{"formula": "Mg2RhAl3", "sg": "P63/mmc", "case": "(10-10) surface, 9.1 Å film", "xc": "DFT (PBEsol)", "remark": "doubtful", "density of states within about 0.2 eV of the Fermi level [states/eV per atom]": 0.458}
{"formula": "ordered In0.2Ga0.8P (11-20)", "sg": "R3m", "case": "3.9 Å thick", "xc": "HISS", "ionization energy [eV]": 6.32}
{"formula": "Pt12SnPb3", "sg": "Im-3m", "xc": "vdW-DF2", "formation energy [eV/atom]": -0.11}
{"formula": "ordered Ba0.5Sr0.5Te", "sg": "R3m", "xc": "r2SCAN+D4", "hole mass (harmonic mean over directions) [m_e]": 0.407}
{"formula": "ordered Rb0.5Li0.5Cl", "sg": "Cmcm", "case": "V_Li^{0}, 48 atoms per supercell", "xc": "evGW@r2SCAN", "theoretical gap between filled and empty levels [eV]": 4.594}
{"formula": "Pt3Cu7 (010)", "sg": "C2/m", "case": "5.6 Å thick", "xc": "DFT (r2SCAN)", "work function [eV]": 5.03}
{"formula": "16H polytype of cadmium(II) iodide", "sg": "P63mc", "case": "freestanding sheet, 2 layers thick", "xc": "DFT-LDA", "ionization energy [eV]": 6.38}
{"formula": "dicalcium cuprate (Ca2CuO3)", "sg": "Immm", "case": "Cl_O (next to 2 Cu), 1/15 substitution", "xc": "hybrid DFT (HSE06)", "substitution energy [eV]": 2.49}
{"formula": "Ta2V3W", "sg": "R-3m", "case": "neutral vanadium antisite on the W site, 24 atoms per supercell", "xc": "DFT (PBEsol)", "density of states within about 0.4 eV of the Fermi level [states/eV per atom]": 0.950}
{"formula": "Pt3CuAl2 (110)", "sg": "P4/mmm", "case": "6.0 Å thick", "xc": "DFT (r2SCAN)", "remark": "doubtful", "density of states within about 0.2 eV of the Fermi level [states/eV per atom]": 0.457}
{"formula": "Pd12Ag3Cu", "sg": "P4/mmm", "case": "neutral Ag vacancy (site 1 of 2), 32-atom cell", "xc": "N12", "density of states within about 0.4 eV of the Fermi level [states/eV per atom]": 1.016}
{"formula": "Mg2Ir2Al (010)", "sg": "Immm", "case": "11.1 Å thick", "xc": "WC", "density of states within about 0.2 eV of the Fermi level [states/eV per atom]": 0.459}
{"formula": "HP-clinoenstatite magnesium metasilicate", "case": "C_Si, 1/8 substitution", "xc": "hybrid DFT (HSE06)", "substitution energy [eV]": 6.13}
{"formula": "MoSi2-type Au2Al", "case": "Fe_Al, 1/9 substitution", "xc": "PET-OMat-S (machine-learned potential)", "substitution energy [eV]": 1.07}
{"formula": "ordered ZnW0.5Mo0.5N2 (11-20)", "sg": "P-6m2", "case": "4.3 Å thick", "xc": "r2SCAN+SOC", "remark": "doubtful: it includes the strain energy of another functional's geometry", "surface energy [J/m2]": 2.59}
{"formula": "ordered Pb2SnS1.5Te1.5", "sg": "P3m1", "case": "V_Sn^{0} (next to 6 Te), 48-atom host supercell, chemical potentials taken from the elemental phases", "xc": "hybrid DFT (HSE06)", "remark": "doubtful: it includes the strain energy of another functional's geometry", "formation energy [eV]": 1.35}